Simulation summary

third intermediate in the aqueous cleavage of the Si-N bond of Si(NH2)2(OH)-NHSiH3 (a cluster model of silicon nitride) by acid hydrolysis with H3O⁺, 3 further explicit waters, etchant at 1 mol/L, associative path; at this point: adduct | B3LYP-D4/C-PCM | Si–N_LG distance (LG: leaving group): 1.773 Å
the second intermediate in the aqueous cleavage of the Si-N bond of Si(NH2)F2-NHSiH3 (a cluster model of silicon nitride) by water, 3 further explicit waters, in pure water, associative path; at this point: adduct | B3LYP-D4/C-PCM | Si–N_LG distance (LG: leaving group): 1.731 Å | interatomic distance between Si and O in the new bond: 1.715 Å | ∠(new ligand–central atom–leaving group): 119 °
second transition state in the aqueous cleavage of the Si-N bond of Si(NH2)3-NHSiH3 (a cluster model of silicon nitride) by HO2⁻ (keeping its O-O bond), 3 further explicit waters, etchant at 1 mol/L, associative path; at this point: H transfer | B3LYP-D4/C-PCM | Si–N_LG distance (LG: leaving group): 2.004 Å | imaginary frequency magnitude: 870 cm-1
first transition state in the aqueous cleavage of the Si-N bond of Si(NH2)3-NH2 (a cluster model of silicon nitride) by water, 3 further explicit waters, in pure water, associative path; at this point: Si-O forms | B3LYP-D4/C-PCM | Si–N_LG distance (LG: leaving group): 1.727 Å | imaginary frequency magnitude: 117 cm-1 | forming Si–O bond distance: 2.570 Å | angle between the forming bond and the leaving-group bond: 178 °
third intermediate in the aqueous cleavage of the Si-N bond of Si(NH2)3-NHSiH3 (a cluster model of silicon nitride) by water (helped by NH4⁺), 3 further explicit waters, etchant at 1 mol/L, associative path; at this point: adduct | B3LYP-D4/C-PCM | Si–N_LG distance (LG: leaving group): 1.748 Å | interatomic distance between Si and O in the new bond: 1.614 Å | ∠(new ligand–central atom–leaving group): 117 °
second transition state for cleavage of the Si–N bond in the SiCN cluster model Si(OH)3-NHCH3 by OH⁻ in water, 3 further explicit waters, etchant at 1 mol/L, associative path; at this point: H transfer | B3LYP-D4/C-PCM | Si–N_LG distance (LG: leaving group): 1.882 Å | imaginary frequency magnitude: 824 cm-1
the second transition state in the aqueous cleavage of the Si-N bond of Si(NH2)2F-NHSiH3 (a cluster model of silicon nitride) by water (helped by NH3), 3 further explicit waters, etchant at 1 mol/L, associative path; at this point: H transfer | B3LYP-D4/C-PCM | Si–N_LG distance (LG: leaving group): 1.742 Å | imaginary frequency magnitude: 1010 cm-1
first transition state in the aqueous cleavage of the Si-N bond of Si(OSiH3)2(OH)-NHSiH3 (a cluster model of silicon oxynitride) by water, 3 further explicit waters, in pure water, associative path; at this point: Si-O forms | B3LYP-D4/C-PCM | Si–N_LG distance (LG: leaving group): 1.727 Å | imaginary frequency magnitude: 92 cm-1 | forming Si–O bond distance: 2.272 Å | angle between the forming bond and the leaving-group bond: 82 °
the first transition state in the aqueous cleavage of the Si-N bond of Si(NH2)3-NHSiF3 (a cluster model of silicon nitride) by HF with H3O⁺, 3 further explicit waters, etchant at 1 mol/L, its parts already together, associative path; at this point: Si-O forms and H transfer | B3LYP-D4/C-PCM | Si–N_LG distance (LG: leaving group): 1.747 Å | imaginary frequency magnitude: 84 cm-1 | forming Si–O bond distance: 2.479 Å | angle between the forming bond and the leaving-group bond: 176 °
fourth intermediate in the aqueous cleavage of the Si-N bond of SiF3-NHSiH3 (a cluster model of silicon nitride) by water (helped by H3PO4), 3 further explicit waters, etchant at 1 mol/L, associative path; at this point: adduct | B3LYP-D4/C-PCM | Si–N_LG distance (LG: leaving group): 1.952 Å
the gas-phase reaction Si(CH3)2(N(CH3)2)2 + Si(OH)(CH3)(OSiH3)2 → Si(CH3)(OSiH3)2(OSi(CH3)2(N(CH3)2)) + HN(CH3)2, second reactant: a molecular model of a silanol beside a methyl; surface modeled: a low-k organosilicate | ωB97X-D3(BJ) | R_Si–N (reacting bond in reactant 1): 1.73 Å | MBO of the reacting Si–N bond in reactant 1: 1.09 | Hirshfeld charge of Si in the first reactant: 0.43 e | H–O bond length (reacting bond, second reactant): 0.96 Å | H-O Mayer BO (reacting bond, reactant 2): 0.93
first transition state in the aqueous cleavage of the Si-N bond of SiF3-NHSiH3 (a cluster model of silicon nitride) by H3PO4 with H3O⁺, 3 further explicit waters, etchant at 1 mol/L, its parts already together, associative path; at this point: Si-O forms | B3LYP-D4/C-PCM | Si–N_LG distance (LG: leaving group): 1.680 Å | imaginary frequency magnitude: 144 cm-1 | forming Si–O bond distance: 2.247 Å | angle between the forming bond and the leaving-group bond: 82 °